Calculated properties

* Co(0001) (clean surface), surface Co atom (bonded to 9 Co, and to Pt of the adsorbate; 0.1 Å below the adsorbate-free surface's top heavy atom) beside reacted Pt(MeCp)Me3 (split into C7H10Pt (on Co) and 2 × CH3 (on Co)), coverage 1.19 × 10¹⁴ cm⁻²: RPBE ΔSCF on r2SCAN+rVV10 geometries (remark: its lab check passed, but had no case like this; its calibration, in a metal, may not carry over; other products may be lower; about the mean of a spin-split line) binding energy E_b of the cobalt 2p3/2 level with respect to the Fermi energy after calibration to one experimental line 778.30 eV